First-principles data

Crystal	System	Functional	Remark	Result
melt-quenched amorphous InGaZnO4 (quench rate 3 K/ps)	Zn atom (bonded to 4 O; 3.38 Å from the defect) at interstitial H (charge -1; as H on metal; nearest metals Zn at 1.6 Å, Zn at 1.8 Å, Ga at 3.0 Å, Zn at 3.4 Å and Zn at 3.4 Å)	DFT-r2SCAN	such values missed their lab check; a learned potential made the glass; usually not the lowest form at this charge; includes a lasting rearrangement of the glass	⁶⁷Zn quadrupole coupling C_Q (eQV_zz/h) 28.6 MHz; asymmetry parameter η of the electric field gradient tensor 0.49
amorphous oxide with a metal composition of In:Ga:Zn = 2:1:2	Zn atom (bonded to 4 O; 2.56 Å from the defect) at interstitial H (charge +1; as a hydroxyl; nearest metals Zn at 2.4 Å, In at 2.5 Å, Ga at 2.5 Å, Ga at 2.5 Å and Zn at 2.6 Å)	DFT-r2SCAN	such values missed their lab check; a learned potential made the glass	⁶⁷Zn quadrupole coupling C_Q (eQV_zz/h) -20.6 MHz; asymmetry parameter η of the electric field gradient tensor 0.77
amorphous oxide with a metal composition of In:Ga:Zn = 2:1:1	Zn atom (bonded to 3 O and 1 H; to 4 O without the defect; 1.94 Å from the defect) at an O vacancy holding two H (charge 0; as two H on metals; the missing O was bonded to 3 In and 1 Zn; nearest metals In at 2.0 Å, In at 2.2 Å, In at 2.3 Å, Zn at 3.1 Å and Ga at 3.6 Å)	LAK on r2SCAN geometries	such values missed their lab check; a learned potential made the glass; the sign means little, as η is near 1	⁶⁷Zn quadrupole coupling C_Q (eQV_zz/h) -42.5 MHz
amorphous oxide with a metal composition of In:Ga:Zn = 3:1:1	Zn atom (with a share of the trapped electrons; neighbours O at 1.95, 1.99 and 2.11 Å; nearest metal Ga at 2.34 Å; 3.88 Å from the defect) at interstitial H (charge -1; as a hydroxyl; nearest metals Zn at 2.3 Å, Zn at 2.4 Å, Ga at 2.5 Å, Ga at 2.6 Å and In at 2.6 Å)	LAK on r2SCAN geometries	such values missed their lab check; a learned potential made the glass; it may ionize in a larger cell; metals trap two of the electrons, and in HSE06 such forms are almost never as stable as charge +1	⁶⁷Zn quadrupole coupling C_Q (eQV_zz/h) 21.6 MHz; asymmetry parameter η of the electric field gradient tensor 0.80
amorphous In-Ga-Zn oxide (In:Ga:Zn = 3:1:2)	Zn atom (bonded to 4 O at 1.95 to 2.08 Å), defect-free, quenched sample 1	HSE06 on r2SCAN geometries	such values missed their lab check; a learned potential made the glass	⁶⁷Zn quadrupole coupling C_Q (eQV_zz/h) -18.4 MHz
non-crystalline Ga-Zn oxide of metal composition Ga:Zn = 1:2	Zn atom (bonded to 4 O; 2.63 Å from the defect) at an O vacancy holding two H (charge +2; as one H on metal and a hydroxyl; the missing O was bonded to 1 Ga and 3 Zn; nearest metals Ga at 1.9 Å, Zn at 1.9 Å, Zn at 2.1 Å, Zn at 2.8 Å and Zn at 3.3 Å)	HSE06 on r2SCAN geometries	such values missed their lab check; a learned potential made the glass	⁶⁷Zn quadrupole coupling C_Q (eQV_zz/h) 13.6 MHz
amorphous In-Ga-Zn oxide (In:Ga:Zn = 5:1:6)	Zn atom (bonded to 4 O and 1 H; to 5 O without the defect; 1.90 Å from the defect) at an O vacancy holding one H (charge +1; as H on metal; the missing O was bonded to 2 In and 2 Zn; nearest metals Zn at 2.0 Å, In at 2.3 Å, Zn at 2.4 Å, In at 2.5 Å and Zn at 2.9 Å)	LAK on r2SCAN geometries	such values missed their lab check; a learned potential made the glass	⁶⁷Zn quadrupole coupling C_Q (eQV_zz/h) 22.0 MHz
non-crystalline In-Zn oxide of metal composition In:Zn = 1:3	Zn atom (bonded to 4 O; 3.85 Å from the defect) at an O vacancy holding two H (charge 0; as two H on metals; the missing O was bonded to 1 In and 3 Zn; nearest metals Zn at 1.9 Å, Zn at 2.1 Å, Zn at 2.2 Å, In at 2.3 Å and Zn at 3.0 Å)	DFT-r2SCAN	such values missed their lab check; a learned potential made the glass	⁶⁷Zn quadrupole coupling C_Q (eQV_zz/h) 24.9 MHz; asymmetry parameter η of the electric field gradient tensor 0.49
amorphous oxide with a metal composition of In:Ga:Zn = 1:1:2	Zn atom (bonded to 4 O; 3.68 Å from the defect) at an O vacancy (charge 0; the missing O was bonded to 2 Ga and 1 Zn; nearest metals Ga at 1.4 Å, Ga at 1.4 Å, Zn at 2.1 Å, In at 3.1 Å and Zn at 3.2 Å)	DFT-r2SCAN	such values missed their lab check; a learned potential made the glass	⁶⁷Zn quadrupole coupling C_Q (eQV_zz/h) 17.7 MHz; asymmetry parameter η of the electric field gradient tensor 0.88
amorphous oxide with a metal composition of In:Ga:Zn = 1:2:1	Zn atom (bonded to 5 O at 1.86 to 2.31 Å), defect-free, quenched sample 1	r2SCAN with semicore states	such values missed their lab check; a learned potential made the glass	⁶⁷Zn quadrupole coupling C_Q (eQV_zz/h) -27.2 MHz
non-crystalline Ga-Zn oxide of metal composition Ga:Zn = 1:5	Zn atom (bonded to 3 O; to 4 O without the defect; 1.71 Å from the defect) at an O vacancy (charge 0; the missing O was bonded to 4 Zn; nearest metals Zn at 1.5 Å, Zn at 1.7 Å, Zn at 2.0 Å, Zn at 2.1 Å and Zn at 2.8 Å)	DFT-r2SCAN	such values missed their lab check; a learned potential made the glass	⁶⁷Zn quadrupole coupling C_Q (eQV_zz/h) -23.8 MHz; asymmetry parameter η of the electric field gradient tensor 0.50
amorphous oxide with a metal composition of In:Ga:Zn = 2:1:3	Zn atom (bonded to 4 O; 1.99 Å from the defect) at an O vacancy (charge 0; the missing O was bonded to 1 In, 1 Ga and 2 Zn; nearest metals Ga at 1.7 Å, In at 1.9 Å, Zn at 2.0 Å, Zn at 2.6 Å and Ga at 2.8 Å)	DFT-r2SCAN	such values missed their lab check; a learned potential made the glass; it may ionize in a larger cell	⁶⁷Zn quadrupole coupling C_Q (eQV_zz/h) 29.0 MHz; asymmetry parameter η of the electric field gradient tensor 0.01
amorphous oxide with a metal composition of In:Ga:Zn = 1:3:6	Zn atom (bonded to 4 O; to 5 O without the defect; 2.44 Å from the defect) at interstitial H (charge -1; as a hydroxyl; nearest metals Zn at 2.3 Å, Zn at 2.4 Å, Ga at 2.4 Å, Zn at 2.7 Å and Zn at 2.9 Å)	HSE06 on r2SCAN geometries	such values missed their lab check; a learned potential made the glass; metals trap two of the electrons, and in HSE06 such forms are almost never as stable as charge +1	⁶⁷Zn quadrupole coupling C_Q (eQV_zz/h) -21.6 MHz
amorphous oxide with a metal composition of In:Ga:Zn = 1:3:2	Zn atom (bonded to 4 O at 1.95 to 2.07 Å), defect-free, quenched sample 2	LAK on r2SCAN geometries	such values missed their lab check; a learned potential made the glass	⁶⁷Zn quadrupole coupling C_Q (eQV_zz/h) 17.3 MHz
amorphous In-Ga-Zn oxide (In:Ga:Zn = 1:1:4)	Zn atom (with a share of the trapped electrons; neighbours O at 1.95, 2.00 and 2.06 Å; nearest metal In at 2.68 Å; 2.48 Å from the defect) at interstitial H (charge -1; as a hydroxyl; nearest metals Ga at 2.4 Å, Zn at 2.5 Å, Zn at 2.6 Å, Ga at 2.8 Å and Ga at 3.0 Å)	HSE06 on r2SCAN geometries	such values missed their lab check; a learned potential made the glass; it may ionize in a larger cell; metals trap two of the electrons, and in HSE06 such forms are almost never as stable as charge +1	⁶⁷Zn quadrupole coupling C_Q (eQV_zz/h) 20.0 MHz; asymmetry parameter η of the electric field gradient tensor 0.52
amorphous oxide with a metal composition of In:Ga:Zn = 4:2:3	Zn atom (bonded to 4 O; 3.19 Å from the defect) at an O vacancy holding one H (charge -1; as H on metal; the missing O was bonded to 2 In and 2 Zn; nearest metals Zn at 1.8 Å, Zn at 1.9 Å, In at 2.1 Å, In at 2.5 Å and Zn at 3.6 Å)	DFT-r2SCAN	such values missed their lab check; a learned potential made the glass; it may ionize in a larger cell; metals trap two of the electrons, and in HSE06 such forms are almost never as stable as charge +1; the sign means little, as η is near 1	⁶⁷Zn quadrupole coupling C_Q (eQV_zz/h) 18.5 MHz; asymmetry parameter η of the electric field gradient tensor 0.91
non-crystalline In-Zn oxide of metal composition In:Zn = 1:5	Zn atom (bonded to 5 O; 3.52 Å from the defect) at an O vacancy (charge +2; the missing O was bonded to 3 In and 2 Zn; nearest metals In at 2.5 Å, In at 2.5 Å, Zn at 2.5 Å, In at 2.6 Å and Zn at 2.7 Å)	DFT-r2SCAN	such values missed their lab check; a learned potential made the glass; the sign means little, as η is near 1	⁶⁷Zn quadrupole coupling C_Q (eQV_zz/h) -9.5 MHz; asymmetry parameter η of the electric field gradient tensor 0.90